First-principles data

When the reaction Al(N(CH3)2)(Me-amd)* → Al(Me-amd)* + N(CH3)2* on Al-terminated Ni2Al3(10-11) (Me-amd: N,N'-dimethylacetamidinate) is calculated with optB88-vdW//rev-vdW-DF2 (remark: this method puts whole depositions too far uphill), the energy change of the surface reaction, each species adsorbed on its own is -0.21 eV. We ran transition-state theory on r2SCAN+rVV10 on the reaction N-H* + MnCp2 → N-Mn(C5H5)* + CpH (first ligand exchange) on NH2/NH-terminated β-Si3N4(0001) (6.0 NH2 nm⁻², 6.0 NH nm⁻²) (slab model with a 1.50 nm² lateral cell) (remark: this method missed its lab check on barriers) and found that its common logarithm of the rate constant in s⁻¹ for the adsorbed reactant to cross the barrier at 100 °C is -2.8, its common logarithm of the rate constant in s⁻¹ for the adsorbed reactant to cross the barrier at 200 °C is 0.5, its common logarithm of the rate constant in s⁻¹ for the adsorbed reactant to cross the barrier at 300 °C is 2.7 and its common logarithm of the rate constant in s⁻¹ for the adsorbed reactant to cross the barrier at 400 °C is 4.2. We ran PBEsol on Zn diffusion along the coincidence interface of Cu(111) with Ru(0001) (matched at 13:12 surface cells, rotated by 16.1°, Ru strained by -2.7% and -2.7%) (remark: the same calculation in r2SCAN missed its lab check; an idealized interface) and found that its activation energy for migration of the Zn–vacancy pair on Cu sites along [-101] is 0.80 eV, its activation energy for migration of the Zn–vacancy pair on Cu sites along [1-21] is 0.80 eV, its Em(Zn_i) along [-101], interstitial or interstitialcy is 0.42 eV and its Em(Zn_i) along [1-21], interstitial or interstitialcy is 0.42 eV. When the reaction Ru(PhEt)(chd)* → Ru(cyclo[CH2CHCHCHCHCH])(PhEt)* + H* on Ru(0001) precovered with 7.5 CO per nm² (1.59 nm² cell, PhEt: ethylbenzene, chd: 1,3-cyclohexadiene) is calculated with harmonic transition-state theory on optB88-vdW//rev-vdW-DF2 (remark: the same calculation in rev-vdW-DF2 missed its lab check on clean surfaces' barriers; may be too fast, as any rise to the separated fragments isn't counted), the log₁₀ of the forward rate constant kf (s⁻¹) at 200 °C is 9.5, the log₁₀ of the forward rate constant kf (s⁻¹) at 300 °C is 10.1 and the log₁₀ of the forward rate constant kf (s⁻¹) at 400 °C is 10.6. We ran ωB97M-V//ωB97X-D3(BJ) on the gas-phase ion-pair formation e⁻ + Y(NH2)(OEt)2 → Y(OEt)2⁺ + NH2⁻ + e⁻ (remark: not checked against measurements) and found that its minimum energy thermochemically required for the reaction at 0 K is 8.77 eV. We ran DD-PBE0 on HSE06 geometries on Al on Ga's site next to Be on Ga's site in beta-Ga2O3 (C2/m) (charge 0, spin 1/2, on the Ga site with 4 O at a mean 1.84 Å and the Ga site with 6 O at a mean 2.00 Å, about C1 symmetry, nucleus: Ga with 6 O at 1.92 to 2.08 Å, 2.08 Å from the atom with the most spin, the lower in isotropic coupling's size of 2 such) and found that its e²qQ/h for ⁶⁹Ga is 20.4 MHz and its Voronoi spin population of the atom is -0.007 electrons. We ran rev-vdW-DF2 on NH2NH/Rh(100) and found that its nearest-neighbour N_ads–Rh_surf distance is 2.03 Å, its r(N–H) within the adsorbate is 1.03 Å and its d_N–N of the adsorbed species is 1.46 Å. When the band of the symmetric Hf-O stretch of OH bonded to two Hf (mixed with the symmetric Hf-O stretch of O bonded to two Hf; 3 modes per cell) at the reacting site before the step (O)2HfCl2* + H2O → (O)2HfCl(OH)* + HCl (earlier: HfCl4 binds at O-H and loses Cl as HCl, then the grafted group loses Cl as HCl to another O-H) on HfO2(-111) (monoclinic, hydroxylated, terminal OH 2.3/nm², bridging OH 2.3/nm²) (computational cell 1.3 nm² in area) is calculated with r2SCAN+rVV10 (remark: less sure, as it couples to atoms that were held), the fraction of the band's vibrational character from the assigned motion is 66 %. We ran rev-vdW-DF2//r2SCAN+rVV10 on the reaction O-H* + TiCl4 → O-TiCl3* + HCl (first ligand exchange) on AlN(10-10), with one OH on each top Al and one H on each top N (0.93 nm² cell) (remark: r2SCAN+rVV10 missed its lab check on barriers; a higher saddle may lie on the way; other bonds change too) and found that its Ea (from the adsorbed state) is 0.83 eV, its ΔE‡ relative to separated reactants is -0.61 eV and its Ea,rev from an intermediate is 0.51 eV. When the reaction O-InEt2* + H2O → O-InEt(OH)* + C2H6 (co-reactant's ligand exchange; following O-H* + InEt3 → O-InEt2* + C2H6; the grafted In is bonded to one O and one OH of the surface) on hydroxylated rutile SnO2(110) with 4.7 terminal OH and 4.7 μ-OH per nm² (slab model with a 1.29 nm² lateral cell) is calculated with RPBE//r2SCAN+rVV10 (remark: r2SCAN+rVV10 missed its lab check on barriers; a higher saddle may lie on the way; sensitive to the slab's thickness), the activation barrier from the adsorbed state is 1.13 eV, the apparent activation energy (TS relative to the separated reactants) is 0.74 eV and the Ea,rev (from an intermediate) is 1.92 eV. We ran r2SCAN+rVV10 on the reaction Si-H* + Cu(hfac)(vtms) → Si-Cu(vtms)* + Hhfac (ligand exchange on a hydrogen-ended surface; vtms = vinyltrimethylsilane) on Si(100)-(2×1), with one H on each dimer atom (1.18 nm² cell) and found that its shift in the cell's dipole toward the vacuum after the step and purge of any gaseous product, referenced to the pre-step surface is 0.71 e Å. We ran r2SCAN on 3C-SiC (F-43m) with Tl on 3.12% of the C sites (1.5×10²¹ cm⁻³) (periodic array of neutral dopants, at the undoped r2SCAN lattice, no spin-orbit coupling) (remark: not checked against measurements) and found that its theoretical undoped band-gap energy Eg0 is 1.720 eV. When the RhAl(110)/O-terminated α-quartz SiO2(0001) coincidence interface with Cu substituted on Al sites (area per solute 1.25 nm², supercell with 10:6 surface cells, rotation angle 0°, in-plane strains in SiO2 of 0.9% and -1.1%) is calculated with PBEsol (remark: the same calculation in r2SCAN missed its lab check; an idealized interface, with no sites tried inside the SiO2; the partner has distorted; the conductor would break within itself first; the fracture surfaces are metastable; the bare oxygen-rich face may have a lower form), the Rice-Wang embrittlement energy per solute atom, signed negative for embrittlers and positive for cohesion enhancers, solute ending up on the RhAl fracture surface is -1.09 eV. When cleavage of Si2H6* to 2 SiH3* on Si-terminated tetragonal MoSi2(112) at 6.5 nm⁻² Br precoverage (slab area 1.24 × 10⁻¹⁴ cm² per cell) is calculated with rev-vdW-DF2 (remark: the layer has a lower arrangement that the search missed; the surface itself rearranges; DFT didn't follow the whole path), the r‡(Si–Si), breaking bond is 2.61 Å, the ν_imag of the transition state (magnitude, slab frozen) is 105 1/cm, the net Bader charge of the adsorbate at the transition state is 0.18 e and the zero-point energy contribution to the forward activation barrier is 0.02 eV. We ran rev-vdW-DF2 on cyclo[C(CHCH2)CHCHCHCH] adsorbed on Ni-terminated δ-Ni2Si(100) (axes b < a < c) precovered with 15.3 Si per nm² (slab area 1.05 × 10⁻¹⁴ cm² per cell) and found that its adsorbate net charge from Bader charge analysis is -1.69 e, its change in surface work function after adsorption is -0.30 eV and its highest harmonic vibrational frequency of the adsorbate is 3130 1/cm. We ran rev-vdW-DF2//r2SCAN+rVV10 on the removal of one surface atom as GaBr(g) on Br adsorbed on clean GaAs(110), coverage 5.9 nm⁻² (periodic surface cell, 1.35 nm² in area) (remark: not checked against measurements; a rebuilt layer, which a real surface needn't reach; an upper bound) and found that its removal energy at the easiest site found, with any ligands taken from the surface is 1.91 eV. We ran ωB97M-V/SMD//B3LYP-D4 on the intermediate in the aqueous oxidation of the Si-Si bond of SiH(OH)-Si on an edge of a ten-atom cage cut from silicon and capped with H, as on a (100) face (a cluster model of silicon) by H2O2 with HF (3 further explicit waters, etchant at 1 mol/L, its parts already together, multistep oxidation; at this point: adduct) and found that its Si-Si Wiberg bond order (bond to the leaving group) is 0.94, its IAO atomic charge at the Si centre is 0.66 e and its IAO partial charge of the leaving silicon atom is 0.01 e. We ran r2SCAN+rVV10 on the reaction Si-O + NH3 → Si-NH2 + H-O of one molecule with one Si-O bond in amorphous Hf2Si2O5N2 network (at one 1.61 Å bond picked for a low product, with the attacked Si bonded to 3 O and 1 N, and the leaving O to 1 Si and 1 Hf at an angle of 97° to the bond) (remark: a learned potential made the glass; other bonds change too) and found that its ZPE correction to the energy of the reactant complex (relative to the isolated molecule and pristine glass) is 0.16 eV and its change in zero-point energy on reaction (from the free molecule and the empty glass) is 0.12 eV. We ran r2SCAN on r2SCAN+rVV10 geometries on a C atom (bonded to O and 2 C) of intact adsorbed hexafluoroacetylacetone (enol) on TiO2(101) (anatase, clean surface) (at a coverage of 0.86/nm²) (remark: at best metastable, as a reacted form is lower) and found that its ground-state Bader charge of C is 0.51 e, its net Bader charge of the core-ionized carbon atom, core-hole charge included is -0.51 e and its screening electrons gained by the adsorbate with the core hole (Bader count, which overstates charge transfer) is 0.25. When ZnSe (F-43m) is calculated with PBEsol, the cell parameter a is 5.637 Å. As measured, it has a = 5.67 Å (cubic). We ran r2SCAN+rVV10 on Ge(111), with one H on each top Ge atom, after replacing 2.4 H per nm² by Cl (1.25 nm² cell) (remark: from a provisional projection) and found that its arithmetic mean of the Cl-Ge ICOHP over added Cl atoms bonded to 1 Ge is -5.95 eV and its mean Cl-Ge bond order (ICOBI) for added Cl bonded to 1 Ge is 0.84. We ran DD-RSH-CAM on K at the Al position in Al8SbAs7 (F-43m) (ordered-alloy host, Wyckoff position 16e, coordinated by 4 As atoms (mean bond length 2.48 Å)) (remark: a charge may not be stable; a less sure level) and found that its transition level ε(+/0) measured from the VBM is 0.04 eV and its transition level ε(+/0) measured down from the CBM is 1.74 eV. We ran r2SCAN+rVV10 on the etch step NF3(g) → F (on 1 Ta) + NF2 (on 1 Ta) (NF3 breaking its N-F bond) on adsorbate-free TaC(100) (periodic surface cell, 1.29 nm² in area) (remark: not checked against measurements) and found that its adsorption energy of the reactant in the initial state, negative when bound is -0.52 eV and its reaction energy from the separated reactants to the product is -4.45 eV. We ran HSE06+rVV10 on r2SCAN+rVV10 geometries on one Sr atom on free-standing nanoporous graphene with a F-terminated one-ring pore (6 C atoms removed, 6 rim atoms each bonded to one F) (remark: not checked against measurements; a trap on the path costs more to leave; leaving the opening costs more) and found that its energy barrier for passing through the monolayer from the landing site is 0.31 eV. We ran TASK on r2SCAN geometries on ZnSe (F-43m) with In on 1.56% of the Zn sites (3.4×10²⁰ cm⁻³) (periodic array of neutral dopants, at the undoped r2SCAN lattice, no spin-orbit coupling) (remark: not checked against measurements; its carriers are neither clearly free nor bound) and found that its mean energy of the minority-spin In s level in the conduction band (above the valence band edge) is 3.66 eV, its bottom of the minority-spin In s level in the conduction band (above the valence band edge) is 3.52 eV, its top of the minority-spin In s level in the conduction band (above the valence band edge) is 3.75 eV, its filling of the minority-spin In s level in the conduction band is 0.0 % and its share on In of the minority-spin In s level in the conduction band is 31 %. When an In atom (bonded to 6 O; 3.00 Å from the defect) at interstitial H (charge -1; as H on metal; nearest metals Zn at 1.8 Å, In at 1.9 Å, Ga at 2.6 Å, Ga at 3.0 Å and In at 3.0 Å) in amorphous indium gallium zinc oxide with an atomic ratio of In:Ga:Zn = 3:2:1 is calculated with r2SCAN (remark: not checked against measurements; a learned potential made the glass; usually not the lowest form at this charge; without the cell's charged background, about 0.2 eV higher per unit of positive charge; with the core hole its sign may differ), the initial-state In 1s core-level binding energy shift relative to the In average in the defect-free film is -0.49 eV and the initial-state In 1s core-level shift (CLS) from the same atom's binding energy in the pristine structure is -0.04 eV. We ran HSE06 on r2SCAN geometries on Sb_Mg-doped MgZnO2 (Pmc21) at 12.5% site fraction, 2.6×10²¹ Sb/cm³ (ordered alloy host, neutral dopants in a periodic supercell, lattice fixed at undoped r2SCAN values, Cs site, without spin-orbit coupling) (remark: not checked against measurements; the host is distorted throughout the cell; another form is close in energy, and other methods may prefer it) and found that its magnetic moment per impurity atom is 1 μB, its local magnetic moment of Sb is 0.40 μB and its moment carried by the atoms neighbouring antimony is 0.21 μB. When a Ti–Sc defect pair (Ti(Hf)–Sc(Hf)) in ZrHfO4 (Pc) (polar orthorhombic phase, Hf and Zr in alternate (001) planes, charge 0, spin 1/2, about C1 symmetry, nucleus: O with 1 Ti at 1.86 Å, 1 Zr at 2.26 Å and 1 Hf at 2.41 Å, 2.4 Å from the atom with the most spin) is calculated with HSE06 (remark: a lower, rearranged state exists; the sign means little, as η is near 1), the ¹⁷O CQ is 2.62 MHz and the η is 0.99. We ran r2SCAN+rVV10 on a free-standing (101) slab of tetragonal (P42/nmc) Hf0.5Zr0.5O2 with 6 cation layers (indices on the 3.6×3.6×5.2 Å cell, Hf/Zr in alternate planes, no passivation, 2 Dy_Hf and 1 V_O per 45 Å² supercell, dopants in the top cation layer) (remark: this method missed its lab check; the doped film is only metastable; the doped film is only metastable with the dopants in the middle; includes a rearrangement of a face with the dopants in the middle) and found that its Dy segregation energy relative to the film center, negative when favorable is -0.633 eV per Dy. When Be on C's site next to Mg on C's site in C (Fd-3m) (in its lowest form at each charge) is calculated with r2SCAN, the lowest principal value of the elastic dipole tensor for q = -2, EF = E_VBM (positive = expansive) is 16.5 eV, the elastic dipole P_mid (intermediate eigenvalue, positive for outward expansion of the crystal), charge -2, EF = VBM is 39.9 eV and the largest elastic dipole eigenvalue at charge -2, Fermi energy at the valence-band maximum (positive if the lattice expands) is 39.9 eV. We ran PBEsol on polar orthorhombic (Pca21) Hf0.5Zr0.5O2 with Ga on 3.12% of the cation sites and P on 3.12% of the cation sites (stress-free, one quasi-random Hf15Zr15GaPO64 cell, single domain, axis 1 the long one and 3 along the polarization as counted from fluorite) (remark: not checked against measurements) and found that its elastic constant C44 is 76 GPa, its elastic constant C55 is 70 GPa and its elastic constant C66 is 105 GPa. When Ge:Be (Fd-3m, [Be] = 3.4×10²⁰ cm⁻³, 0.781% of Ge sites) (neutral dopants in a periodic supercell, undoped r2SCAN lattice parameters, without SOC, CBM taken at L) is calculated with LAK on r2SCAN geometries (remark: the same calculation in HSE06 missed its lab check), the optical band gap widening is 0.531 eV, the m*_opt (holes) is 0.300 m0 and the bare plasma frequency ωp is 1.77 eV.